Computed values

Sc_Ca in monoclinic BaCaLa2Rh [P2/m] (sublattice concentration 1/6) was studied in DFT (PBEsol), where its energy of substitution equals 0.25 eV.